DFT results

## clean (110) facet of Mo, dicarbonyl(methylcyclopentadienyl)(nitrosyl)molybdenum adsorbed on a full inhibitor layer of butanethiol (bound by BuSH → C4H9S* + ½ H2; 5.9 per nm²), less one molecule per cell,, 1.54 nm² surface unit cell
r2SCAN+rVV10 results
remark: it binds more strongly between the inhibitors
shortest distance from the molecule's O to an inhibitor's H: 2.44 Å
height of the precursor's Mo above the undisturbed layer's top heavy atom: 1.8 Å
net Bader charge of the adsorbed molecule: -0.19 e

## bare Ru(0001), (cyclopentadienyl)trimethoxohafnium adsorbed on a full inhibitor layer of aniline (bound by aniline → C6H6N* + ½ H2; 1.9 per nm²), 1.57 nm² cell
r2SCAN+rVV10 results
shortest distance from the molecule's O to an inhibitor's H: 2.29 Å
shortest distance from the molecule's O to the surface's Ru: 2.34 Å
shortest distance from the molecule's Hf to an inhibitor's N: 2.27 Å
height of the precursor's Hf above the undisturbed layer's top heavy atom: 1.7 Å
net Bader charge of the adsorbed molecule: -0.06 e

## amorphous HfO2 with 6.7 OH/nm², tricarbonyl(trimethylenemethane)ruthenium adsorbed on a full inhibitor layer of butylphosphonic acid (bound by BuPO3H2 + OH* → PC4H10O3* + H2O; 3.3 per nm²), less one molecule per cell,, 1.19 nm² surface unit cell
r2SCAN+rVV10 results
remark: one patch of a glass that a learned potential made
shortest distance from the molecule's O to an inhibitor's H: 1.99 Å
height of the precursor's Ru above the undisturbed layer's top heavy atom: -0.7 Å
net Bader charge of the adsorbed molecule: 0.00 e

## bare TiN(100), tricarbonyl(1,3-cyclohexadiene)ruthenium adsorbed on a full inhibitor layer of butylphosphonic acid (bound by BuPO3H2 → PC4H10O3* + ½ H2; 5.6 per nm²), 1.78 nm² cell
r2SCAN+rVV10 results
remark: its electronic state is in doubt
shortest distance from the molecule's O to an inhibitor's H: 2.66 Å
height of the precursor's Ru above the undisturbed layer's top heavy atom: 3.8 Å
net Bader charge of the adsorbed molecule: -0.01 e

## clean (110) facet of W, Mo(CO)6 adsorbed on a full inhibitor layer of 1-hexyne (bound by BuCCH → C6H9* + ½ H2; 5.4 per nm²), 1.48 nm² surface unit cell
r2SCAN+rVV10 results
shortest distance from the molecule's O to an inhibitor's H: 2.48 Å
height of the precursor's Mo above the undisturbed layer's top heavy atom: 2.4 Å
net Bader charge of the adsorbed molecule: -0.03 e